Relaxed structures from a DFT study of an N vacancy near the interface of SiO2 on the polar faces of Al0.25Ga0.75N

They can include metastable forms and reference structures, such as a clean host or a free molecule. Learned potentials proposed many of the starting structures, and made any amorphous part.

A periodic cell (Al20Ga59H6N74O73Si33, charge +3), relaxed in r2SCAN:
265
Lattice="11.4786 0 0 -0.4415 11.4701 0 0.8757 -0.6175 24.9292" pbc="T T T"
N 8.449 7.178 0.42
O 5.423 7.576 0.45
N 2.257 8.815 0.451
N 4.572 10.984 0.536
N 9.373 4.134 0.632
N 0.126 6.418 0.621
N 6.234 4.812 0.73
N 3.221 5.708 0.707
N 1.821 0.376 0.82
N 7.184 1.848 0.819
N 0.989 3.359 0.8
N 10.694 9.536 0.794
N 7.729 10.316 0.792
N 10.334 1.107 0.871
N 4.088 2.656 0.92
Ga 10.287 7.682 1.219
Ga 3.64 0.836 1.334
Ga 11.121 4.674 1.315
Ga 8.024 5.373 1.253
Ga 1.832 7.014 1.312
Ga 7.368 8.512 1.33
Ga 3.909 9.342 1.266
Al 0.973 10.045 1.278
Ga 6.756 0.046 1.371
Al 0.541 1.627 1.438
Ga 8.986 2.368 1.386
Ga 2.716 3.916 1.425
Al 4.968 6.011 1.421
Al 9.449 10.846 1.409
Ga 5.874 3.091 1.515
N 11.14 4.668 3.245
N 8.005 5.425 3.21
N 1.929 6.985 3.247
N 10.239 7.694 3.173
N 7.117 8.451 3.203
N 4.082 9.179 3.168
N 1.064 9.956 3.172
N 6.731 0.06 3.279
N 3.689 0.816 3.263
N 0.592 1.618 3.288
N 8.94 2.379 3.312
N 2.776 3.97 3.331
N 4.974 6.183 3.254
N 9.402 10.768 3.268
N 5.876 3.172 3.396
Ga 1.9 0.302 3.895
Ga 10.292 1.099 3.933
Ga 9.369 4.178 3.925
Al 6.302 4.938 3.938
Al 3.217 5.715 3.927
Ga 0.115 6.449 3.896
Ga 8.495 7.183 3.904
Al 5.397 7.949 3.871
Al 2.328 8.732 3.895
Ga 10.74 9.48 3.868
Ga 7.633 10.261 3.931
Ga 4.544 11.006 3.942
Ga 7.189 1.851 3.983
Ga 4.087 2.627 3.964
Ga 0.991 3.407 3.951
N 1.911 0.32 5.814
N 10.292 1.093 5.846
N 6.302 4.953 5.807
N 3.208 5.736 5.8
N 0.158 6.434 5.837
N 8.497 7.23 5.828
N 5.389 8.007 5.755
N 2.383 8.721 5.789
N 10.749 9.494 5.793
N 7.167 1.816 5.892
N 4.088 2.627 5.875
N 0.969 3.427 5.862
N 9.418 4.196 5.851
N 7.596 10.288 5.855
N 4.572 10.984 5.87
Al 1.904 6.965 6.434
Al 6.743 0.068 6.502
Ga 3.669 0.822 6.501
Ga 0.589 1.605 6.489
Ga 8.96 2.379 6.474
Ga 5.874 3.166 6.51
Ga 2.754 3.939 6.478
Al 11.158 4.678 6.468
Ga 8.059 5.443 6.532
Ga 4.987 6.225 6.525
Ga 10.278 7.731 6.478
Ga 7.15 8.487 6.514
Al 4.116 9.232 6.47
Ga 1.03 10.012 6.475
Ga 9.41 10.764 6.465
N 11.167 4.657 8.336
N 1.914 6.949 8.314
N 6.745 0.093 8.379
N 3.657 0.873 8.434
N 0.634 1.564 8.413
N 8.962 2.373 8.376
N 5.849 3.213 8.443
N 2.796 3.906 8.395
N 10.261 7.762 8.404
N 4.159 9.218 8.366
N 1.052 10.078 8.419
N 9.423 10.755 8.382
N 8.022 5.433 8.465
N 5.043 6.233 8.497
N 7.117 8.47 8.456
Ga 2.362 8.74 8.947
Ga 10.293 1.089 8.996
Ga 7.195 1.895 9.047
Al 4.102 2.664 8.965
Ga 9.404 4.154 9.04
Ga 0.106 6.454 8.959
Ga 7.646 10.271 9.026
Al 1.941 0.355 9.064
Ga 1.015 3.379 9.055
Ga 3.252 5.676 9.058
Ga 8.501 7.231 9.122
Ga 10.762 9.528 9.102
Ga 4.548 11.03 9.051
Al 6.309 4.938 9.151
Al 5.407 7.999 9.169
N 4.08 2.718 10.795
N 10.293 1.111 10.888
N 9.425 4.098 10.942
N 0.142 6.485 10.867
N 2.349 8.673 10.876
N 7.688 10.287 10.932
N 1.984 0.381 10.998
N 7.25 1.91 10.982
N 0.986 3.302 10.988
N 3.192 5.714 11.034
N 8.525 7.242 11.05
N 4.527 11.02 11.027
N 6.315 4.926 11.097
N 5.337 8.078 11.143
N 10.82 9.577 11.085
Al 1.858 6.941 11.242
Ga 6.79 0.11 11.544
Ga 3.793 0.993 11.521
Ga 11.192 4.667 11.534
Al 0.546 1.532 11.572
Al 9.017 2.362 11.577
Ga 5.817 3.081 11.605
Ga 1.172 10.05 11.607
Ga 9.428 10.828 11.579
Ga 2.74 3.881 11.678
Ga 8.158 5.408 11.685
Ga 7.211 8.538 11.708
Al 3.936 9.331 11.673
Ga 4.977 6.212 11.804
Ga 10.319 7.736 11.755
O 5.098 2.017 13.062
O 2.675 9.785 13.108
O 11.725 0.935 13.182
H 2.787 3.758 13.195
O 6.959 -0.057 13.31
O 9.326 2.132 13.264
O 11.437 5.166 13.256
H 10.538 7.863 13.265
O 8.741 5.307 13.385
O 7.533 8.917 13.47
O 5.044 6.049 13.621
O 9.104 11.036 13.744
Si 10.317 1.086 13.977
Si 7.517 10.412 14.058
Si 10.134 5.269 14.192
O 3.362 7.759 14.581
Si 5.257 2.336 14.667
Si 3.048 9.331 14.677
O 6.439 3.475 14.773
Si 4.2 6.406 14.947
O 4.412 10.141 14.893
O 3.797 2.79 15.196
O 10.189 4.016 15.204
O 3.031 5.302 15.22
O 10.171 6.576 15.186
O 10.668 1.479 15.503
O 5.683 1.087 15.59
O 1.201 3.272 15.649
O 6.948 10.495 15.584
Si 2.719 3.825 15.807
O 1.953 9.57 15.843
Si 5.409 10.98 15.849
O 7.821 5.635 15.92
Si 11.119 2.983 15.992
Si 7.18 4.119 16.072
O 5.11 6.64 16.313
Si 9.021 6.711 16.294
O 8.706 8.311 16.519
O 8.186 3.048 16.748
O 10.999 9.682 16.688
O 5.982 4.329 17.158
Si 1.048 9.433 17.186
O 4.899 10.633 17.345
O 2.946 3.921 17.39
Si 9.536 9.429 17.357
O 10.692 3.119 17.564
Si 5.663 5.838 17.645
O 8.687 10.791 17.631
O 9.543 6.249 17.765
O 1.195 7.999 17.977
Si 9.141 3.023 18.066
O 1.515 10.569 18.272
O 6.986 6.342 18.507
Si 3.194 4.727 18.734
O 4.453 5.746 18.713
Si 5.436 -0.367 18.877
Si 8.54 0.112 18.936
O 8.971 1.651 18.885
Si 8.495 5.825 18.921
O 9.917 8.949 18.874
O 6.959 0.03 19.137
O 8.644 4.216 19.068
O 1.923 5.65 19.109
O 4.535 0.967 19.153
Si 1.482 7.176 19.355
Si 1.73 -0.3 19.762
O 2.061 1.282 19.847
O 3.484 3.528 19.778
O 4.556 9.824 19.812
Si 3.539 1.942 19.986
O 2.659 7.953 20.178
Si 9.982 9.898 20.192
O 8.978 6.506 20.322
O 11.659 7.015 20.333
O 8.706 10.864 20.27
O 11.27 10.863 20.252
Si 3.37 9.276 20.755
O 2.279 10.468 20.863
Si 10.239 7.212 21.036
O 10.003 8.781 21.353
O 4.106 1.945 21.521
O 5.813 -0.143 22.002
O 3.839 8.895 22.341
Si 5.074 1.196 22.496
O 10.221 6.595 22.609
O 7.525 6.268 23.085
O 1.765 7.215 23.13
O 11.472 4.236 23.211
O 6.145 2.116 23.313
O 8.775 4.058 23.309
O 2.759 4.6 23.256
O 1.52 0.824 23.431
O 10.15 1.877 23.351
O 5.627 4.783 23.462
O 4.547 6.781 23.499
Si 2.78 8.371 23.524
O 8.467 8.358 23.52
O 7.561 10.812 23.496
Ga 1.155 5.55 23.586
Si 8.994 6.84 23.609
O 10.206 10.354 23.559
Ga 5.79 10.577 23.563
O 4.112 0.503 23.684
Si 10.207 3.426 23.746
O 1.922 9.772 23.658
Ga 11.254 0.564 23.823
Ga 7.107 3.587 23.767
Si 6.117 6.401 23.775
Si 4.049 5.185 23.892
Si 2.651 -0.138 23.987
Si 8.751 9.866 23.95
H 8.069 1.195 24.725
H 1.894 2.721 24.704
H 11.54 9.007 24.701
H 5.061 2.072 24.836

A periodic cell (Al20Ga59H6N74O73Si33, charge +1), relaxed in r2SCAN:
265
Lattice="11.4786 0 0 -0.4415 11.4701 0 0.8757 -0.6175 24.9292" pbc="T T T"
N 2.268 8.859 0.431
N 8.477 7.192 0.466
N 9.381 4.172 0.663
N 6.24 4.832 0.723
N 3.239 5.699 0.708
N 0.148 6.455 0.675
N 4.557 11.247 0.689
N 1.839 0.437 0.848
N 0.994 3.399 0.837
N 10.726 9.58 0.82
N 7.757 10.338 0.826
N 10.342 1.146 0.91
N 7.219 1.898 0.86
N 4.092 2.749 0.953
Ga 3.987 9.476 1.141
Ga 8.004 5.397 1.244
Ga 10.311 7.721 1.227
Ga 11.127 4.713 1.327
Ga 1.905 7.038 1.26
Al 1.014 10.092 1.275
Ga 6.777 0.114 1.4
Ga 3.656 0.948 1.373
Ga 8.995 2.412 1.4
Ga 2.728 3.986 1.444
Al 4.996 6.076 1.353
Ga 7.378 8.541 1.358
Al 9.469 10.881 1.426
Al 0.552 1.67 1.453
Ga 5.887 3.139 1.505
N 4.109 9.229 3.128
N 8.017 5.457 3.227
N 4.991 6.217 3.245
N 1.957 7.024 3.238
N 10.26 7.734 3.196
N 7.15 8.491 3.244
N 1.086 10 3.183
N 6.767 0.101 3.323
N 3.69 0.879 3.317
N 0.601 1.656 3.314
N 8.957 2.418 3.341
N 11.152 4.705 3.271
N 9.427 10.804 3.295
N 5.888 3.208 3.411
N 2.781 4.008 3.368
Al 5.404 7.987 3.832
Ga 1.916 0.343 3.897
Ga 10.305 1.137 3.935
Ga 9.38 4.219 3.925
Al 6.307 4.978 3.919
Al 3.241 5.758 3.905
Ga 0.151 6.491 3.875
Ga 8.515 7.211 3.903
Al 2.369 8.771 3.854
Ga 10.768 9.514 3.865
Ga 7.655 10.298 3.939
Ga 4.556 11.04 3.911
Ga 7.199 1.894 3.986
Ga 4.1 2.676 3.973
Ga 1.005 3.446 3.955
N 5.402 8.039 5.744
N 1.921 0.351 5.83
N 6.314 4.986 5.809
N 3.224 5.77 5.801
N 0.177 6.464 5.84
N 8.514 7.256 5.84
N 2.402 8.754 5.779
N 10.767 9.523 5.804
N 10.306 1.122 5.862
N 7.181 1.851 5.91
N 4.103 2.665 5.898
N 0.98 3.456 5.879
N 9.432 4.226 5.867
N 7.615 10.317 5.876
N 4.586 11.015 5.869
Al 1.921 6.999 6.415
Al 4.133 9.264 6.447
Al 6.753 0.098 6.489
Ga 3.687 0.851 6.485
Ga 0.603 1.635 6.486
Ga 8.972 2.409 6.468
Ga 5.887 3.201 6.503
Ga 2.767 3.975 6.467
Al 11.172 4.711 6.46
Ga 8.069 5.471 6.522
Ga 5 6.26 6.502
Ga 10.297 7.756 6.465
Ga 7.161 8.513 6.497
Ga 1.051 10.039 6.459
Ga 9.427 10.791 6.46
N 11.178 4.681 8.339
N 1.925 6.974 8.311
N 6.754 0.115 8.379
N 3.669 0.894 8.433
N 0.646 1.587 8.421
N 8.974 2.394 8.38
N 5.861 3.237 8.448
N 2.805 3.932 8.396
N 10.274 7.781 8.405
N 4.174 9.239 8.358
N 1.065 10.101 8.42
N 9.437 10.776 8.387
N 8.031 5.453 8.467
N 5.055 6.257 8.492
N 7.128 8.488 8.455
Ga 0.119 6.476 8.949
Ga 2.377 8.766 8.928
Ga 10.306 1.111 8.986
Ga 7.204 1.917 9.034
Al 4.111 2.686 8.951
Ga 1.027 3.403 9.045
Ga 9.414 4.175 9.027
Ga 3.267 5.699 9.039
Ga 7.655 10.29 9.006
Ga 4.556 11.05 9.036
Al 1.955 0.377 9.057
Al 6.316 4.96 9.141
Ga 8.513 7.248 9.107
Ga 10.777 9.546 9.086
Al 5.417 8.017 9.155
N 4.086 2.734 10.786
N 10.302 1.125 10.886
N 9.434 4.109 10.934
N 0.155 6.498 10.869
N 2.361 8.693 10.862
N 7.695 10.296 10.919
N 1.995 0.396 11.004
N 7.255 1.921 10.981
N 0.994 3.318 10.985
N 3.202 5.731 11.023
N 8.537 7.248 11.044
N 4.532 11.029 11.021
N 6.318 4.938 11.097
N 5.343 8.085 11.145
N 10.829 9.586 11.08
Al 1.874 6.961 11.214
Ga 6.795 0.117 11.527
Ga 3.808 1.01 11.528
Ga 11.199 4.68 11.525
Al 0.554 1.549 11.567
Al 9.022 2.375 11.567
Ga 5.819 3.088 11.588
Ga 1.18 10.061 11.587
Ga 9.434 10.838 11.551
Ga 2.748 3.899 11.663
Ga 8.163 5.414 11.67
Ga 10.33 7.748 11.749
Ga 7.22 8.544 11.684
Al 3.944 9.343 11.669
Ga 4.977 6.219 11.805
O 5.067 1.961 13.036
O 2.679 9.757 13.117
O 11.727 0.969 13.185
H 2.802 3.787 13.182
O 6.959 -0.069 13.295
O 9.313 2.135 13.257
O 11.405 5.143 13.262
H 10.539 7.86 13.262
O 8.709 5.259 13.38
O 7.551 8.909 13.448
O 5.002 6.014 13.627
O 9.109 11.036 13.719
Si 10.308 1.088 13.962
Si 7.527 10.404 14.033
Si 10.1 5.234 14.191
O 3.278 7.678 14.583
Si 5.213 2.251 14.651
Si 3.026 9.263 14.681
O 6.396 3.389 14.765
O 4.433 10.007 14.894
Si 4.149 6.346 14.956
O 3.745 2.703 15.16
O 10.167 3.994 15.221
O 10.116 6.547 15.178
O 3.011 5.219 15.253
O 10.63 1.451 15.502
O 5.615 0.988 15.567
O 6.963 10.47 15.557
O 1.164 3.225 15.683
Si 2.698 3.736 15.829
O 1.934 9.521 15.846
Si 5.409 10.887 15.839
O 7.768 5.581 15.89
Si 11.077 2.947 16.014
Si 7.132 4.066 16.056
O 5.051 6.594 16.323
Si 8.965 6.659 16.288
O 8.662 8.258 16.529
O 8.141 3.002 16.741
O 10.964 9.628 16.668
O 5.926 4.273 17.126
Si 1.011 9.362 17.186
O 4.948 10.497 17.332
O 2.968 3.772 17.403
Si 9.506 9.378 17.36
O 10.632 3.059 17.581
Si 5.597 5.771 17.648
O 8.647 10.732 17.639
O 9.482 6.168 17.747
O 1.123 7.904 17.941
Si 9.075 2.963 18.077
O 1.483 10.498 18.267
O 6.927 6.281 18.482
O 4.398 5.64 18.716
Si 3.159 4.591 18.758
O 8.887 1.584 18.878
Si 8.434 5.773 18.918
O 9.909 8.901 18.864
Si 4.966 10.974 18.871
Si 8.499 0.031 18.963
O 4.501 0.847 19.02
O 1.855 5.51 19.036
O 8.581 4.161 19.07
O 6.924 -0.095 19.188
Si 1.416 7.041 19.31
Si 1.734 -0.395 19.783
O 3.47 3.404 19.805
O 4.491 9.706 19.794
O 2.153 1.156 19.969
Si 3.646 1.815 20.019
O 2.632 7.792 20.075
Si 9.99 9.84 20.193
O 11.239 10.853 20.212
O 8.909 6.497 20.285
O 11.596 6.874 20.293
O 8.697 10.79 20.278
Si 3.32 9.094 20.737
O 2.202 10.257 20.847
Si 10.194 7.126 21.044
O 10.065 8.715 21.335
O 4.471 1.791 21.407
O 5.701 -0.438 22.213
O 3.732 8.648 22.278
Si 5.259 1.071 22.585
O 10.09 6.472 22.568
O 1.562 7.328 23.22
O 6.486 1.836 23.328
O 5.316 4.084 23.286
O 11.453 4.287 23.262
O 2.721 4.691 23.299
O 10.155 1.921 23.37
O 8.745 4.105 23.355
O 7.371 6.285 23.41
O 1.511 0.886 23.469
O 4.703 6.548 23.526
O 8.648 8.345 23.512
Si 2.697 8.401 23.531
O 7.671 10.836 23.527
Ga 1.17 5.583 23.642
O 2.019 9.888 23.64
O 10.288 10.367 23.599
O 4.081 0.734 23.719
Ga 7.011 3.61 23.704
Si 8.933 6.771 23.651
Ga 5.942 10.347 23.712
Si 10.18 3.471 23.771
Si 4.168 5.019 23.831
Ga 11.251 0.607 23.857
Si 2.694 -0.024 24.012
Si 8.827 9.856 23.972
Si 6.119 6.956 24.21
O 6.025 8.558 24.373
H 1.91 2.771 24.741
H 11.552 9.049 24.727
H 8.043 1.243 24.764
H 5.019 2.146 24.867

A periodic cell (Al20Ga59H6N74O73Si33, charge -2, net moment 1 μB), relaxed in r2SCAN:
265
Lattice="11.4786 0 0 -0.4415 11.4701 0 0.8757 -0.6175 24.9292" pbc="T T T"
N 2.368 8.806 0.443
N 8.333 7.258 0.494
N 9.334 4.19 0.634
N 4.58 11.162 0.636
N 6.201 4.832 0.702
N 3.138 5.656 0.655
N 0.072 6.469 0.66
N 1.832 0.405 0.848
N 7.19 1.918 0.844
N 0.947 3.38 0.821
N 10.741 9.573 0.809
N 7.776 10.388 0.816
N 10.333 1.149 0.905
N 4.063 2.702 0.948
Ga 7.951 5.449 1.212
Al 4.925 6.146 1.166
Ga 1.866 7.041 1.226
Ga 10.182 7.738 1.194
Ga 4.367 9.281 1.177
Al 1.071 10.034 1.241
Ga 3.683 0.859 1.33
Ga 11.087 4.716 1.3
Ga 6.77 0.116 1.356
Al 0.547 1.648 1.439
Ga 8.969 2.419 1.366
Ga 2.696 3.957 1.414
Ga 6.926 8.661 1.375
Al 9.462 10.866 1.411
Ga 5.851 3.15 1.486
N 11.114 4.703 3.248
N 7.98 5.468 3.205
N 4.951 6.244 3.158
N 1.917 7.022 3.216
N 10.226 7.732 3.176
N 1.058 9.99 3.17
N 6.735 0.111 3.303
N 3.671 0.873 3.293
N 0.581 1.658 3.301
N 8.922 2.426 3.314
N 2.75 4.009 3.343
N 7.143 8.517 3.336
N 4.06 9.245 3.255
N 9.407 10.815 3.284
N 5.85 3.218 3.395
Al 3.221 5.771 3.849
Ga 0.117 6.497 3.833
Al 5.379 8.003 3.827
Al 2.343 8.769 3.845
Ga 10.738 9.511 3.823
Ga 1.897 0.33 3.858
Ga 10.272 1.144 3.894
Ga 4.063 2.67 3.936
Ga 0.974 3.455 3.923
Ga 9.332 4.232 3.889
Al 6.253 5.006 3.857
Ga 8.471 7.239 3.868
Ga 7.626 10.299 3.917
Ga 4.524 11.027 3.903
Ga 7.159 1.897 3.95
N 1.877 0.351 5.803
N 10.257 1.134 5.827
N 9.386 4.231 5.839
N 6.262 4.989 5.771
N 3.183 5.77 5.767
N 0.136 6.46 5.811
N 8.473 7.245 5.825
N 5.356 8.023 5.757
N 2.343 8.743 5.776
N 10.711 9.521 5.771
N 7.132 1.861 5.887
N 4.055 2.664 5.877
N 0.94 3.466 5.855
N 7.565 10.334 5.867
N 4.54 11.024 5.876
Ga 0.553 1.641 6.431
Ga 8.923 2.419 6.43
Ga 2.728 3.983 6.437
Al 11.124 4.716 6.427
Al 1.877 6.995 6.391
Ga 10.249 7.746 6.419
Al 4.079 9.257 6.415
Ga 0.996 10.028 6.411
Ga 9.375 10.799 6.41
Al 6.703 0.106 6.462
Ga 3.64 0.852 6.463
Ga 5.838 3.21 6.469
Ga 8.016 5.472 6.487
Ga 4.953 6.255 6.481
Ga 7.121 8.513 6.451
N 8.911 2.408 8.349
N 11.122 4.685 8.313
N 1.878 6.974 8.294
N 4.112 9.228 8.332
N 9.364 10.793 8.336
N 6.688 0.123 8.354
N 3.601 0.892 8.429
N 0.571 1.602 8.367
N 5.801 3.241 8.432
N 2.76 3.936 8.381
N 7.969 5.443 8.443
N 10.214 7.763 8.356
N 7.078 8.487 8.419
N 0.987 10.089 8.356
N 5 6.242 8.479
Ga 10.237 1.12 8.936
Al 4.058 2.688 8.94
Ga 0.073 6.485 8.919
Ga 2.306 8.784 8.929
Al 1.85 0.356 8.976
Ga 7.146 1.918 9.004
Ga 0.975 3.41 9.002
Ga 9.357 4.183 9.007
Ga 3.21 5.71 9.038
Ga 10.693 9.539 9.008
Ga 7.588 10.293 8.956
Ga 4.5 11.023 8.994
Al 6.263 4.959 9.135
Ga 8.455 7.242 9.066
Al 5.369 8.007 9.112
N 10.223 1.14 10.843
N 4.038 2.699 10.802
N 11.584 6.514 10.838
N 2.284 8.736 10.847
N 1.839 0.391 10.877
N 7.202 1.917 10.942
N 0.945 3.341 10.944
N 9.382 4.119 10.927
N 10.658 9.562 10.943
N 7.59 10.311 10.872
N 3.143 5.74 11.04
N 8.469 7.23 11.006
N 4.45 10.993 11
N 6.268 4.937 11.106
N 5.32 8.056 11.074
Al 1.819 7.008 11.22
Ga 3.625 0.916 11.263
Ga 6.697 0.128 11.504
Al 0.484 1.572 11.485
Al 8.955 2.378 11.541
Ga 11.157 4.706 11.49
Ga 9.341 10.839 11.453
Ga 5.785 3.086 11.602
Ga 7.167 8.545 11.627
Ga 2.694 3.893 11.662
Ga 8.124 5.422 11.686
Ga 10.254 7.771 11.685
Al 3.913 9.249 11.671
Ga 0.961 10.048 11.696
Ga 4.933 6.237 11.803
O 11.685 1.106 13.132
O 5.294 2.168 13.139
O 9.231 2.165 13.246
H 2.758 3.761 13.183
O 11.419 5.168 13.229
H 10.442 7.854 13.202
O 6.9 -0.099 13.268
O 3.18 9.118 13.269
O 8.733 5.314 13.401
O 7.555 8.917 13.388
O 4.984 6.211 13.648
O 9.085 11.076 13.663
Si 10.274 1.134 13.911
Si 7.519 10.409 13.975
Si 10.138 5.263 14.191
Si 5.388 2.372 14.729
Si 3.239 9.184 14.884
O 6.491 3.562 14.958
Si 4.357 6.316 15.129
O 4.314 10.355 15.111
O 3.881 2.705 15.241
O 10.274 4.01 15.213
O 10.199 6.551 15.217
O 3.141 5.225 15.27
O 3.7 7.753 15.419
O 10.665 1.468 15.451
O 7.01 10.459 15.518
O 5.897 1.147 15.657
O 1.284 3.217 15.656
Si 2.811 3.745 15.845
O 1.893 9.468 15.79
Si 5.527 11.029 15.914
Si 11.19 2.937 15.968
O 7.973 5.494 16.087
Si 7.32 3.997 16.266
O 5.396 6.227 16.401
Si 9.113 6.639 16.394
O 8.711 8.218 16.605
O 10.955 9.664 16.731
O 8.365 2.884 16.801
Si 1.028 9.365 17.164
O 3.064 3.812 17.425
Si 9.513 9.37 17.435
O 5.232 10.624 17.442
O 6.244 4.077 17.491
O 10.84 3.017 17.565
O 8.602 10.69 17.739
Si 5.822 5.599 17.843
O 9.687 6.208 17.851
O 1.103 7.929 17.976
Si 9.311 2.899 18.128
O 1.55 10.514 18.216
O 7.121 6.209 18.652
Si 3.241 4.616 18.792
O 4.543 5.59 18.82
O 9.922 8.874 18.927
Si 5.535 -0.394 18.974
O 9.148 1.54 18.97
O 1.958 5.571 19.014
Si 8.657 5.738 19.017
Si 8.584 0.039 19.09
O 4.563 0.908 19.06
O 8.851 4.125 19.102
Si 1.485 7.083 19.333
O 7.013 0.087 19.389
Si 1.783 -0.378 19.728
O 3.469 3.427 19.849
O 4.577 9.771 19.811
O 2.169 1.182 19.903
O 2.726 7.862 20.011
Si 3.656 1.839 20.051
O 11.287 10.861 20.143
Si 10.069 9.815 20.246
O 9.091 6.445 20.394
O 11.731 6.856 20.392
O 8.763 10.742 20.379
Si 3.387 9.151 20.734
O 2.253 10.304 20.805
Si 10.339 7.115 21.179
O 10.244 8.716 21.389
O 4.419 1.798 21.462
O 5.719 -0.416 22.166
O 3.759 8.691 22.248
Si 5.253 1.056 22.606
O 10.138 6.531 22.709
O 11.399 4.283 23.205
O 1.655 7.263 23.189
O 6.461 1.847 23.333
O 8.702 4.037 23.286
O 5.264 4.066 23.274
O 2.614 4.531 23.295
O 7.352 6.278 23.283
O 4.485 6.472 23.279
O 1.523 0.793 23.432
O 10.178 1.907 23.355
O 8.602 8.4 23.45
O 7.646 10.862 23.517
Ga 1.131 5.556 23.645
Si 2.81 8.313 23.551
Ga 5.934 10.261 23.645
O 10.267 10.376 23.564
O 4.086 0.666 23.725
Si 10.142 3.462 23.744
Ga 6.971 3.631 23.71
Si 8.853 6.838 23.686
O 2.071 9.799 23.673
Si 4.059 4.961 23.779
Ga 11.26 0.593 23.865
Si 2.7 -0.101 24.016
Si 5.95 6.847 23.993
O 5.898 8.457 23.953
Si 8.802 9.887 23.984
H 7.999 1.254 24.75
H 1.879 2.772 24.726
H 11.564 9.047 24.718
H 5.001 2.117 24.863
